DFT results

r2SCAN+rVV10 predicts that Cs2PbI2Br2 in I4/mmm has a net magnetization of 0.00 μB/atom.
r2SCAN predicts that CsSnF3 in Pnma has a net magnetization of 0.00 μB/atom.
r2SCAN predicts that LiAu in I41/amd has a net magnetization of 0.00 μB/atom.
r2SCAN+rVV10 predicts that Ba3SbI3 in Pm-3m has a net magnetization of 0.00 μB/atom.
r2SCAN+rVV10 predicts that NaIrS2 in P63/mmc has a net magnetization of 0.00 μB/atom.
r2SCAN predicts that ScAgGe in P-62m has a net magnetization of 0.00 μB/atom.
r2SCAN+rVV10 gives La6Ge2I7 in C2/m a net magnetization of 0.00 μB/atom.
r2SCAN+D4 predicts that ZrCl3 in C2/m has a net magnetization of 0.00 μB/atom.
PBE predicts that Pt3Tl2Pb in P6/mmm has a net magnetization of 0.00 μB/atom.
r2SCAN+rVV10 predicts that CsSnBr2Cl in Pmc21 has a net magnetization of 0.00 μB/atom.
r2SCAN predicts that NaSbS2 in Pm has a net magnetization of 0.00 μB/atom.
r2SCAN+rVV10 predicts that La2AlCl in I41/amd has a net magnetization of 0.00 μB/atom.
PBE predicts that Ti2FeP2 in I-42d has a net magnetization of 0.00 μB/atom.
HSE06+D3 predicts that Cs2Pt in P-3m1 has a net magnetization of 0.00 μB/atom.
r2SCAN gives RbAuO2 in Cmcm a net magnetization of 0.00 μB/atom.
r2SCAN gives ThOCl in P4/nmm (remark: the magnetic order is undecided) a net magnetization of 0.05 μB/atom.
r2SCAN predicts that CsUO3I in Cmcm has a net magnetization of 0.00 μB/atom.
r2SCAN+rVV10 gives Ge2As2Te in Cc a net magnetization of 0.00 μB/atom.
r2SCAN predicts that Li25Lu6Ir5 in Pmm2 has a net magnetization of 0.00 μB/atom.
r2SCAN predicts that CsRh3Bi5 in P6/mmm (remark: the magnetic order is undecided) has a net magnetization of 0.05 μB/atom.
r2SCAN+rVV10 gives Hg3SbS4Cl in P63mc a net magnetization of 0.00 μB/atom.
r2SCAN predicts that wurtzite GaN in P63mc has a net magnetization of 0.00 μB/atom.
r2SCAN gives K4GeSi2Te6 in C2 a net magnetization of 0.00 μB/atom.
r2SCAN gives SmVO4 in P21/c (remark: 4f moments left out) a net magnetization of 0.00 μB/atom.